## Ca2YBiO6 (R3)
r²SCAN shifted to the HSE06 gap results
refractive index at 589 nm (across c): 2.05
refractive index at 589 nm (along c): 2.02

## CaY4Rh5 (P4/mmm)
r²SCAN results
unscreened plasma energy of free electrons: 4.74 eV
least unscreened plasma energy over polarisations: 4.54 eV
lowest plasmon: 11.23 eV
plasmonic quality −ε1/ε2 at 633 nm: 0.60
sunlight absorbed by an opaque piece: 39 %
daylight through a 10 nm film: 46 %

## TaCo2Pd (P4/mmm)
r²SCAN results
resistivity times mean free path along worst axis: 25.3 ×10⁻¹⁶ Ω m²
spin polarisation of current: -37 %

## RbTlIn2Br4 (P2/m)
r²SCAN+rVV10 results
mean Bader charge (Rb): 0.83 e
mean Bader charge (Tl): 0.66 e
mean Bader charge (In): 0.72 e
mean Bader charge (Br): -0.73 e